Relaxed structures from a DFT study of W substituting for Al at the coincidence interface of Al3Sc(111) with N-terminated WC-type TaN(0001)

They can include metastable forms and reference structures, such as a clean host or a free molecule. Learned potentials proposed many of the starting structures, and made any amorphous part.

A periodic cell (Al53N48Sc18Ta36W), relaxed in r2SCAN with the first 36 atoms held:
156
Lattice="8.6688 5.0049 0 -8.6688 5.0049 0 -2.8896 1.6683 22.9648" pbc="T T T"
Ta -2.89 1.668 19.296
Ta -7.229 4.173 19.303
Ta -4.33 4.173 19.303
Ta -1.45 4.173 19.303
Ta 1.45 4.173 19.303
Ta -8.669 6.667 19.303
Ta -5.779 6.673 19.296
Ta -2.89 6.667 19.303
Ta 0 6.673 19.296
Ta 2.89 6.667 19.303
Ta -4.339 9.178 19.303
Ta -1.44 9.178 19.303
N -5.779 3.336 20.667
N -2.89 3.285 20.737
N 0 3.336 20.667
N -10.158 5.864 20.737
N -7.18 5.864 20.737
N -4.378 5.864 20.737
N -1.401 5.864 20.737
N 1.401 5.864 20.737
N 4.379 5.864 20.737
N -5.779 8.29 20.737
N -2.89 8.341 20.667
N 0 8.29 20.737
Al -4.363 2.518 21.874
Al -1.417 2.518 21.874
Al -5.779 4.972 21.874
Al 0 4.972 21.874
Al -7.252 7.523 21.874
Al -4.307 7.523 21.874
Al -1.473 7.523 21.874
Al 1.473 7.523 21.874
Al -2.89 9.977 21.874
Sc -8.669 5.004 22.115
Sc -2.89 5.004 22.115
Sc 2.89 5.004 22.115
Sc -2.891 1.674 1.321
Sc -5.783 6.673 1.319
Sc -0.007 6.666 1.321
Al 0 1.635 1.43
Al -4.318 4.186 1.43
Al -1.47 4.185 1.429
Al 1.471 4.185 1.432
Al 4.311 4.187 1.427
Al -2.894 6.648 1.427
Al 2.888 6.649 1.43
Al -1.426 9.189 1.431
Al 1.417 9.188 1.425
Al -4.325 2.508 3.769
Al -1.46 2.5 3.773
Al 1.458 2.495 3.759
Al -5.779 5.009 3.763
Sc -2.893 5.007 3.769
Al -0.006 5.019 3.774
Sc 2.896 5.012 3.773
Al 5.779 5.01 3.757
Al -4.338 7.504 3.762
Al -1.444 7.496 3.771
Al 1.439 7.505 3.756
Sc -0.003 10.001 3.774
Sc 0.034 3.318 6.12
Al 2.896 3.337 6.139
Al -7.22 5.836 6.141
Al -4.341 5.843 6.126
Al 1.445 5.844 6.121
Al 7.219 5.837 6.122
Al 4.35 5.866 6.117
Al -0.016 8.318 6.116
Sc -5.791 3.343 6.156
Al -2.847 3.383 6.222
Al -1.462 5.78 6.221
Sc -2.899 8.353 6.155
Al -0.028 1.747 8.531
W -1.4 4.149 8.537
Al 4.355 4.146 8.516
Al -7.186 4.169 8.519
Al -4.231 4.181 8.486
Al 1.366 4.161 8.528
Al -2.843 6.584 8.488
Sc 5.762 6.647 8.503
Sc -5.773 6.675 8.508
Sc 0.019 6.704 8.504
Al 2.894 6.698 8.517
Al -1.462 9.163 8.513
Al -1.476 2.57 10.846
Sc -2.885 5.002 10.776
Al -0.076 5.002 10.846
Sc 2.893 5.01 10.793
Sc -0.001 10.005 10.792
Al -4.286 2.484 10.924
Al 1.505 2.467 10.931
Al -5.765 5.042 10.92
Al 5.788 5.082 10.928
Al -4.359 7.479 10.919
Al -1.402 7.477 10.925
Al 1.383 7.463 10.928
N 0.021 3.326 12.021
N -2.888 8.349 12.007
N 2.885 8.339 12.007
N -2.897 3.3 12.105
N 1.405 5.846 12.095
N -10.138 5.871 12.095
N -7.189 5.851 12.111
N -4.37 5.861 12.125
N -1.416 5.865 12.105
N 4.364 5.852 12.114
N -5.772 8.307 12.111
N 0.004 8.311 12.116
Ta -2.886 1.669 13.515
Ta -7.224 4.171 13.504
Ta -4.332 4.172 13.501
Ta -1.444 4.171 13.49
Ta 1.448 4.172 13.495
Ta -8.668 6.671 13.495
Ta -5.778 6.673 13.524
Ta -2.889 6.671 13.5
Ta 0.002 6.671 13.516
Ta 2.89 6.669 13.496
Ta -4.334 9.177 13.503
Ta -1.441 9.178 13.496
N 0.001 3.336 14.947
N -5.779 3.336 14.952
N -2.888 3.342 14.955
N -10.108 5.837 14.957
N -7.228 5.836 14.962
N -4.329 5.836 14.96
N -1.448 5.836 14.955
N 1.45 5.835 14.957
N 4.331 5.837 14.959
N -5.778 8.348 14.962
N -2.888 8.342 14.952
N 0.001 8.346 14.959
Ta -2.889 1.668 16.404
Ta -7.223 4.17 16.402
Ta -4.334 4.17 16.401
Ta -1.444 4.17 16.399
Ta 1.445 4.17 16.4
Ta -8.668 6.673 16.4
Ta -5.779 6.673 16.407
Ta -2.889 6.673 16.401
Ta 0 6.673 16.404
Ta 2.89 6.673 16.401
Ta -4.333 9.175 16.402
Ta -1.444 9.175 16.401
N -5.779 3.336 17.846
N -2.889 3.339 17.85
N 0 3.336 17.845
N -2.889 8.341 17.846
N -10.111 5.837 17.85
N -7.227 5.837 17.851
N -4.331 5.837 17.851
N -1.447 5.837 17.85
N 1.448 5.837 17.85
N 4.332 5.838 17.85
N -5.779 8.345 17.851
N 0 8.344 17.851

A periodic cell (Al53N48Sc18Ta36W), relaxed in r2SCAN with the first 36 atoms held:
156
Lattice="8.6688 5.0049 0 -8.6688 5.0049 0 -2.8896 1.6683 22.9648" pbc="T T T"
Ta -2.89 1.668 19.296
Ta -7.229 4.173 19.303
Ta -4.33 4.173 19.303
Ta -1.45 4.173 19.303
Ta 1.45 4.173 19.303
Ta -8.669 6.667 19.303
Ta -5.779 6.673 19.296
Ta -2.89 6.667 19.303
Ta 0 6.673 19.296
Ta 2.89 6.667 19.303
Ta -4.339 9.178 19.303
Ta -1.44 9.178 19.303
N -5.779 3.336 20.667
N -2.89 3.285 20.737
N 0 3.336 20.667
N -10.158 5.864 20.737
N -7.18 5.864 20.737
N -4.378 5.864 20.737
N -1.401 5.864 20.737
N 1.401 5.864 20.737
N 4.379 5.864 20.737
N -5.779 8.29 20.737
N -2.89 8.341 20.667
N 0 8.29 20.737
Al -4.363 2.518 21.874
Al -1.417 2.518 21.874
Al -5.779 4.972 21.874
Al 0 4.972 21.874
Al -7.252 7.523 21.874
Al -4.307 7.523 21.874
Al -1.473 7.523 21.874
Al 1.473 7.523 21.874
Al -2.89 9.977 21.874
Sc -8.669 5.004 22.115
Sc -2.89 5.004 22.115
Sc 2.89 5.004 22.115
Sc -5.796 6.681 1.315
Sc -0.016 6.681 1.314
Sc 5.763 6.68 1.315
Al -0.017 1.646 1.427
Al -4.33 4.19 1.431
Al -1.49 4.197 1.415
Al 1.452 4.194 1.429
Al 4.295 4.196 1.42
Al -2.904 6.656 1.427
Al 2.875 6.657 1.431
Al -1.439 9.196 1.432
Al 1.404 9.197 1.423
Al -1.476 2.507 3.746
Al -0.021 5.029 3.748
Al 1.434 2.508 3.756
Sc -8.689 5.017 3.763
Al -5.8 5.019 3.757
Sc -2.912 5.017 3.763
Sc 2.869 5.013 3.763
Al 5.761 5.025 3.76
Al -4.358 7.517 3.756
Al -1.453 7.514 3.761
Al 1.42 7.513 3.757
Al 4.323 7.511 3.76
Al -1.471 0.859 6.113
Al -2.92 3.346 6.117
Sc -0.044 3.362 6.114
Al 2.854 3.354 6.125
Al 1.408 5.848 6.114
Al -7.259 5.86 6.125
Al -4.368 5.857 6.113
Al -1.47 5.858 6.117
Al 4.317 5.851 6.115
Al -0.021 8.349 6.114
Sc 2.867 8.344 6.157
Sc -2.904 8.36 6.156
Al 0 1.747 8.537
Al 1.375 4.13 8.538
Al -4.362 4.169 8.519
Al -1.44 4.167 8.514
Al 4.359 4.163 8.502
Sc -5.785 6.676 8.459
Al -2.904 6.698 8.518
Sc -0.029 6.71 8.473
Al 2.853 6.665 8.502
Sc 5.732 6.679 8.472
Al -1.453 9.21 8.498
Al 1.463 9.157 8.503
W 1.444 2.503 10.698
Sc -8.658 5.047 10.759
Sc -2.868 4.992 10.782
Sc 2.86 4.976 10.759
Al -1.411 2.484 10.888
Al 0.034 4.986 10.889
Al -5.791 5.087 10.922
Al 5.776 5.058 10.931
Al -4.41 7.477 10.921
Al -1.39 7.484 10.938
Al 1.397 7.483 10.93
Al 4.38 7.475 10.937
N -2.883 8.341 11.999
N 2.893 8.338 11.999
N -2.886 3.297 12.105
N -0.036 3.358 12.097
N -7.189 5.823 12.148
N -10.139 5.859 12.109
N -4.367 5.859 12.099
N -1.407 5.856 12.104
N 1.415 5.852 12.11
N 4.372 5.855 12.11
N -5.747 8.32 12.148
N 0.006 8.301 12.111
Ta -2.885 1.668 13.522
Ta -4.33 4.17 13.497
Ta -1.452 4.175 13.505
Ta 1.451 4.167 13.498
Ta -8.663 6.67 13.498
Ta -5.775 6.671 13.525
Ta -2.886 6.67 13.496
Ta 0.003 6.67 13.522
Ta 2.895 6.667 13.5
Ta -4.326 9.179 13.502
Ta -1.437 9.175 13.5
Ta 1.446 9.168 13.502
N -2.89 3.341 14.964
N 0.001 3.336 14.956
N -10.105 5.835 14.962
N -7.224 5.831 14.963
N -4.328 5.836 14.962
N -1.449 5.837 14.964
N 1.452 5.834 14.962
N 4.335 5.836 14.962
N -5.772 8.346 14.963
N -2.885 8.341 14.956
N 0.003 8.343 14.962
N 2.893 8.338 14.956
Ta -2.887 1.668 16.407
Ta -4.334 4.17 16.402
Ta -1.444 4.17 16.404
Ta 1.447 4.169 16.402
Ta -8.666 6.672 16.402
Ta -5.777 6.672 16.407
Ta -2.888 6.673 16.402
Ta 0.002 6.671 16.407
Ta 2.892 6.672 16.402
Ta -4.331 9.175 16.403
Ta -1.442 9.175 16.402
Ta 1.447 9.173 16.403
N -5.778 3.335 17.848
N 0.001 3.336 17.847
N -2.888 8.341 17.848
N -2.889 3.339 17.853
N -10.11 5.837 17.852
N -7.226 5.836 17.853
N -4.331 5.837 17.852
N -1.447 5.837 17.853
N 1.449 5.836 17.853
N 4.333 5.837 17.852
N -5.778 8.344 17.852
N 0.001 8.343 17.852

A periodic cell (Al53N48Sc18Ta36W), relaxed in r2SCAN with the first 36 atoms held:
156
Lattice="8.6688 5.0049 0 -8.6688 5.0049 0 -2.8896 1.6683 22.9648" pbc="T T T"
Ta -2.89 1.668 19.296
Ta -7.229 4.173 19.303
Ta -4.33 4.173 19.303
Ta -1.45 4.173 19.303
Ta 1.45 4.173 19.303
Ta -8.669 6.667 19.303
Ta -5.779 6.673 19.296
Ta -2.89 6.667 19.303
Ta 0 6.673 19.296
Ta 2.89 6.667 19.303
Ta -4.339 9.178 19.303
Ta -1.44 9.178 19.303
N -5.779 3.336 20.667
N -2.89 3.285 20.737
N 0 3.336 20.667
N -10.158 5.864 20.737
N -7.18 5.864 20.737
N -4.378 5.864 20.737
N -1.401 5.864 20.737
N 1.401 5.864 20.737
N 4.379 5.864 20.737
N -5.779 8.29 20.737
N -2.89 8.341 20.667
N 0 8.29 20.737
Al -4.363 2.518 21.874
Al -1.417 2.518 21.874
Al -5.779 4.972 21.874
Al 0 4.972 21.874
Al -7.252 7.523 21.874
Al -4.307 7.523 21.874
Al -1.473 7.523 21.874
Al 1.473 7.523 21.874
Al -2.89 9.977 21.874
Sc -8.669 5.004 22.115
Sc -2.89 5.004 22.115
Sc 2.89 5.004 22.115
Sc -2.893 1.669 1.323
Sc -5.783 6.674 1.326
Sc -0.005 6.676 1.322
Al -0.006 1.644 1.438
Al -4.317 4.184 1.44
Al -1.475 4.189 1.432
Al 1.461 4.188 1.438
Al 4.31 4.188 1.437
Al 2.887 6.646 1.436
Al -2.891 6.651 1.44
Al -1.425 9.192 1.438
Al 1.419 9.189 1.437
Al -1.46 2.502 3.765
Al 1.45 2.498 3.775
Sc -8.663 5.013 3.787
Al -5.784 5.017 3.778
Sc -2.905 5.014 3.788
Al -0.009 5.02 3.766
Sc 2.884 4.994 3.787
Al 5.777 5.013 3.769
Al -4.348 7.503 3.779
Al -1.44 7.509 3.774
Al 1.436 7.505 3.768
Al 4.335 7.501 3.773
Al -1.445 0.834 6.14
Al -2.898 3.344 6.143
Sc -0.022 3.351 6.147
Al -1.456 5.843 6.142
Al 1.442 5.84 6.138
Al 4.325 5.834 6.142
Al -0.002 8.352 6.145
Al 2.884 3.32 6.163
Al -7.211 5.853 6.162
Al -4.36 5.854 6.171
Sc -2.884 8.348 6.175
Sc 2.887 8.334 6.174
W -5.77 6.665 8.36
Al 0.05 1.653 8.481
Al 1.482 4.136 8.486
Al 4.314 4.095 8.543
Al -7.172 4.226 8.542
Al -4.384 4.219 8.542
Al -1.427 4.16 8.53
Al -2.959 6.689 8.538
Sc -0.006 6.684 8.487
Al 2.886 6.699 8.517
Sc 5.768 6.67 8.485
Al -1.467 9.168 8.517
Sc 1.461 2.494 10.849
Sc -2.874 4.997 10.768
Sc 2.913 5.066 10.776
Sc -0.041 9.961 10.776
Al -4.299 2.511 10.915
Al -1.499 2.467 10.911
Al -5.762 4.998 10.861
Al 5.764 5.032 10.915
Al 0.005 5.07 10.909
Al -4.318 7.499 10.861
Al -1.433 7.474 10.916
Al 1.412 7.507 10.916
N -2.875 8.345 12.043
N 2.894 8.329 12.041
N -2.896 3.299 12.115
N -0.064 3.375 12.058
N -7.184 5.79 12.092
N -4.37 5.861 12.06
N -1.414 5.864 12.115
N 1.415 5.868 12.117
N 4.377 5.868 12.12
N -5.716 8.333 12.092
N -0.004 8.292 12.121
N -1.485 10.856 12.116
Ta -2.888 1.669 13.525
Ta -4.334 4.174 13.493
Ta -1.453 4.176 13.501
Ta 1.449 4.169 13.482
Ta -8.665 6.67 13.481
Ta -5.779 6.674 13.487
Ta -2.891 6.672 13.493
Ta 0 6.672 13.526
Ta 2.892 6.669 13.507
Ta -4.328 9.179 13.497
Ta -1.44 9.177 13.507
Ta 1.445 9.169 13.497
N 0.002 3.335 14.946
N -7.226 5.838 14.949
N -4.333 5.838 14.95
N -5.779 8.344 14.949
N -5.776 3.336 14.955
N -2.891 3.342 14.961
N -10.106 5.837 14.96
N -1.45 5.838 14.962
N 1.45 5.834 14.96
N 4.332 5.838 14.964
N -2.887 8.34 14.955
N 0 8.345 14.964
Ta -2.889 1.668 16.407
Ta -7.223 4.171 16.4
Ta -4.335 4.171 16.399
Ta -1.444 4.17 16.401
Ta 1.445 4.169 16.396
Ta -8.667 6.673 16.396
Ta -5.779 6.673 16.396
Ta -2.89 6.673 16.4
Ta 0 6.672 16.407
Ta 2.89 6.673 16.403
Ta -4.334 9.174 16.4
Ta -1.444 9.175 16.403
N -5.779 3.337 17.846
N 0.001 3.336 17.845
N -7.226 5.838 17.848
N -4.333 5.838 17.849
N -5.779 8.343 17.848
N -2.89 8.341 17.846
N -2.89 3.34 17.851
N -10.11 5.838 17.851
N -1.448 5.837 17.852
N 1.448 5.836 17.851
N 4.332 5.837 17.852
N 0.001 8.345 17.852

A slab (Al53N48Sc18Ta36W), relaxed in r2SCAN with the first 36 atoms held:
156
Lattice="8.6688 5.0049 0 -8.6688 5.0049 0 0 0 34.59" pbc="T T F"
Ta 0 1.662 13.432
Ta -7.229 4.173 13.432
Ta -4.33 4.173 13.432
Ta -1.45 4.173 13.432
Ta 1.45 4.173 13.432
Ta 4.33 4.173 13.432
Ta 7.229 4.173 13.432
Ta -5.779 6.672 13.426
Ta -2.89 6.667 13.432
Ta 0 6.672 13.426
Ta 2.89 6.667 13.432
Ta 5.779 6.672 13.426
N -5.779 3.336 14.796
N 0 3.336 14.796
N 5.779 3.336 14.796
N -1.489 0.859 14.867
N 1.489 0.859 14.867
N -2.89 3.285 14.867
N 2.89 3.285 14.867
N -4.378 5.864 14.867
N -1.401 5.864 14.867
N 1.401 5.864 14.867
N 4.379 5.864 14.867
N 0 8.29 14.867
Al -4.363 2.518 16.003
Al -1.417 2.518 16.003
Al 1.417 2.518 16.003
Al 4.362 2.518 16.003
Al -5.779 4.972 16.003
Al 0 4.972 16.003
Al 5.779 4.972 16.003
Al -1.473 7.523 16.003
Al 1.473 7.523 16.003
Sc 0 -0.001 16.244
Sc -2.89 5.004 16.244
Sc 2.89 5.004 16.244
N -1.448 0.842 6.499
N 1.441 0.842 6.499
N -5.783 3.344 6.499
N -2.893 3.344 6.499
N -0.004 3.344 6.499
N 2.886 3.344 6.499
N 5.776 3.344 6.499
N -4.338 5.847 6.499
N -1.448 5.847 6.499
N 1.441 5.847 6.499
N 4.331 5.847 6.499
N -0.004 8.348 6.499
Ta 0.001 1.667 7.557
Ta -4.333 4.169 7.557
Ta -1.444 4.169 7.557
Ta 1.446 4.169 7.557
Ta 4.335 4.169 7.557
Ta -5.778 6.672 7.559
Ta -2.889 6.672 7.557
Ta 0.001 6.672 7.559
Ta 2.891 6.672 7.557
Ta 5.78 6.672 7.559
Ta -1.444 9.174 7.557
Ta 1.446 9.174 7.557
N -2.889 3.334 9.134
N 0.001 3.334 9.134
N 2.891 3.334 9.134
N -7.223 5.837 9.134
N -4.333 5.837 9.134
N -1.444 5.837 9.134
N 1.446 5.837 9.135
N 4.335 5.837 9.135
N 7.225 5.837 9.134
N -2.889 8.339 9.134
N 0.001 8.339 9.134
N 2.891 8.339 9.134
Ta -2.89 1.667 10.534
Ta 0 1.668 10.534
Ta 2.89 1.668 10.534
Ta -7.224 4.17 10.534
Ta -4.334 4.17 10.534
Ta -1.445 4.17 10.534
Ta 1.445 4.17 10.534
Ta 4.335 4.17 10.534
Ta 7.224 4.17 10.534
Ta -2.889 6.673 10.534
Ta 0 6.673 10.535
Ta 2.89 6.673 10.534
N -1.442 0.832 11.995
N -5.779 3.336 11.99
N -2.889 3.338 11.995
N 0 3.336 11.99
N 2.89 3.338 11.995
N -7.226 5.837 11.995
N -4.332 5.837 11.995
N -1.447 5.837 11.995
N 1.448 5.837 11.996
N 4.332 5.837 11.995
N -2.889 8.341 11.99
N 0 8.343 11.996
Sc -5.779 3.34 18.419
Sc -0.001 3.337 18.415
Sc -2.894 8.336 18.419
Al 1.47 0.853 18.522
Al -2.89 3.301 18.526
Al 2.885 3.301 18.52
Al -4.359 5.852 18.529
Al -1.419 5.854 18.53
Al 1.421 5.855 18.528
Al 4.36 5.855 18.526
Al 7.198 5.853 18.528
Al -0.002 8.308 18.524
Al -0.004 1.677 20.861
Sc 2.881 1.672 20.864
Al -7.215 4.175 20.862
Al -4.351 4.17 20.877
Al -1.441 4.168 20.86
Al 1.436 4.169 20.859
Al 4.334 4.158 20.86
Al -2.898 6.686 20.878
Sc 0.005 6.681 20.868
Al 2.89 6.679 20.854
Sc 5.774 6.663 20.869
Al -1.45 9.171 20.853
Sc -0.005 0.003 23.225
Al -1.442 2.5 23.236
Al 1.438 2.505 23.225
Sc -2.882 4.999 23.24
Al 0.005 5.002 23.238
Sc 2.886 5.008 23.225
Al 5.77 4.976 23.22
Al -1.438 7.508 23.225
Al 1.467 7.529 23.218
Al 4.335 7.5 23.224
Al -5.75 5.049 23.316
Al -4.359 7.457 23.315
Al -1.391 0.819 25.617
Sc 0.01 3.331 25.564
Al 2.928 3.269 25.61
Al -2.908 3.423 25.639
Al -7.145 5.843 25.61
W -4.334 5.839 25.634
Al -1.53 5.811 25.638
Al 1.485 5.798 25.615
Al 4.315 5.813 25.628
Sc 2.89 8.316 25.582
Sc -2.864 8.352 25.582
Al 0.012 8.371 25.625
Al -4.252 4.173 27.949
Al -2.847 6.597 27.946
Sc 5.813 6.644 27.903
Sc 0.041 6.659 27.901
Al 0.009 1.602 28.023
Al -1.43 4.162 28.038
Al 1.509 4.195 28.02
Sc -5.753 6.657 27.969
Al 4.317 4.204 28.116
Al 2.933 6.651 28.082
Al -1.408 9.147 28.084
Al 1.409 9.174 28.123

A slab (Al53N48Sc18Ta36W), relaxed in r2SCAN with the first 36 atoms held:
156
Lattice="8.6688 5.0049 0 -8.6688 5.0049 0 0 0 34.59" pbc="T T F"
Ta 0 1.662 13.432
Ta -7.229 4.173 13.432
Ta -4.33 4.173 13.432
Ta -1.45 4.173 13.432
Ta 1.45 4.173 13.432
Ta 4.33 4.173 13.432
Ta 7.229 4.173 13.432
Ta -5.779 6.672 13.426
Ta -2.89 6.667 13.432
Ta 0 6.672 13.426
Ta 2.89 6.667 13.432
Ta 5.779 6.672 13.426
N -5.779 3.336 14.796
N 0 3.336 14.796
N 5.779 3.336 14.796
N -1.489 0.859 14.867
N 1.489 0.859 14.867
N -2.89 3.285 14.867
N 2.89 3.285 14.867
N -4.378 5.864 14.867
N -1.401 5.864 14.867
N 1.401 5.864 14.867
N 4.379 5.864 14.867
N 0 8.29 14.867
Al -4.363 2.518 16.003
Al -1.417 2.518 16.003
Al 1.417 2.518 16.003
Al 4.362 2.518 16.003
Al -5.779 4.972 16.003
Al 0 4.972 16.003
Al 5.779 4.972 16.003
Al -1.473 7.523 16.003
Al 1.473 7.523 16.003
Sc 0 -0.001 16.244
Sc -2.89 5.004 16.244
Sc 2.89 5.004 16.244
N -1.448 0.842 6.5
N 1.441 0.842 6.5
N -5.783 3.344 6.499
N -2.893 3.344 6.5
N -0.003 3.345 6.499
N 2.886 3.344 6.5
N 5.776 3.344 6.499
N -4.338 5.847 6.5
N -1.448 5.847 6.5
N 1.441 5.847 6.5
N 4.331 5.847 6.5
N -0.004 8.348 6.5
Ta -2.889 1.667 7.559
Ta 0.001 1.667 7.557
Ta -7.223 4.169 7.557
Ta -4.333 4.169 7.557
Ta -1.444 4.169 7.557
Ta 1.446 4.169 7.558
Ta 4.335 4.169 7.557
Ta -5.778 6.672 7.559
Ta -2.889 6.672 7.557
Ta 0.001 6.672 7.559
Ta 2.891 6.672 7.558
Ta -1.444 9.174 7.557
N -2.889 3.335 9.135
N 0.001 3.334 9.134
N 2.891 3.335 9.135
N -7.223 5.837 9.135
N -4.333 5.837 9.135
N -1.444 5.837 9.134
N 1.446 5.837 9.135
N 4.335 5.837 9.135
N 7.225 5.837 9.135
N -2.889 8.339 9.134
N 0.001 8.339 9.134
N 2.891 8.339 9.134
Ta -2.89 1.668 10.534
Ta 0 1.668 10.534
Ta 2.89 1.667 10.534
Ta -7.224 4.17 10.534
Ta -4.334 4.17 10.534
Ta -1.445 4.17 10.534
Ta 1.445 4.17 10.534
Ta 4.335 4.17 10.534
Ta 7.224 4.17 10.534
Ta -2.889 6.673 10.534
Ta 0 6.673 10.535
Ta 2.89 6.673 10.534
N -1.442 0.832 11.996
N -5.779 3.336 11.99
N -2.89 3.338 11.996
N 0 3.336 11.991
N 2.89 3.338 11.996
N 5.779 3.336 11.99
N -7.226 5.837 11.996
N -4.332 5.837 11.995
N -1.447 5.837 11.996
N 1.448 5.837 11.996
N 4.332 5.837 11.995
N 0 8.343 11.996
Sc -0.001 3.336 18.42
Sc 5.777 3.339 18.415
Sc 2.885 8.342 18.416
Al -1.474 0.852 18.525
Al 1.467 0.851 18.525
Al -2.893 3.306 18.524
Al 2.887 3.305 18.523
Al -4.36 5.855 18.525
Al -1.423 5.856 18.528
Al 1.416 5.856 18.525
Al 4.354 5.856 18.529
Al -0.004 8.313 18.528
Sc -2.895 1.672 20.869
Al -0.005 1.676 20.862
Sc 2.885 1.671 20.862
Al -7.22 4.172 20.862
Al -4.344 4.172 20.854
Al -1.443 4.17 20.858
Al 1.437 4.171 20.861
Al 4.337 4.168 20.861
Al 7.215 4.171 20.863
Al -2.893 6.684 20.856
Sc -0.005 6.676 20.871
Al 2.887 6.683 20.865
Al -4.337 2.511 23.236
Al -1.457 2.507 23.235
Al 1.434 2.51 23.221
Al 4.334 2.511 23.233
Al -5.785 5.004 23.233
Sc -2.899 5.013 23.218
Al -0.008 5.017 23.238
Sc 2.891 5.016 23.234
Al 5.777 4.998 23.236
Sc 8.662 5 23.236
Al -1.452 7.507 23.237
Al 1.451 7.513 23.235
Sc -5.772 3.348 25.585
Sc 0.002 3.337 25.566
Al 2.905 3.377 25.635
Al -7.25 5.81 25.637
Al -4.314 5.83 25.61
Al 1.49 5.832 25.623
Al 4.336 5.844 25.629
Al 7.253 5.807 25.624
Sc -2.894 8.334 25.585
Al -0.003 8.344 25.629
Al -2.85 3.394 25.674
Al -1.471 5.78 25.674
W -1.377 4.134 27.877
Sc -5.754 6.659 27.911
Sc -2.859 1.674 27.955
Al -4.167 4.194 28.01
Al -2.823 6.525 28.014
Sc 0.015 6.647 27.956
Al -0.004 1.708 28.068
Al -7.252 4.214 28.065
Al 1.411 4.158 28.068
Al 4.284 4.175 28.065
Al 2.918 6.647 28.053
Al -1.408 9.165 28.055
